crystal & space group & case & method & wavenumber of the lowest-lying optical phonon at the Brillouin zone centre (negative if imaginary) [cm⁻¹] \\
\hline
monoclinic CaMgH$_4$ (calcium magnesium hydride) & P2$_1$/m, No. 11 & -0.75% biaxial strain in the (010) plane & PET-OMat-S (machine-learned potential) & 98.09 \\
PtIn2 & Fm-3m & +1% biaxial strain in the (001) plane & PET-OMat-S (machine-learned potential) & 120.6 \\